{"compound": "Rh(CH3C(CH2)CH3)Cl2 adsorbed on the Al/Rh-terminated RhAl(110) surface", "method": "rev-vdW-DF2", "remark": "some starts fell apart, so it may be short-lived", "maximum Rh-Cl bond length within the adsorbate [Å]": 2.42}
{"compound": "the gas-phase ion-pair formation e⁻ + SnH3Me → SnH3⁺ + CH3⁻ + e⁻", "method": "B2GP-PLYP-D3(BJ)//ωB97X-D3(BJ)", "remark": "not checked against measurements", "thermodynamic threshold energy at 0 K [eV]": 10.49}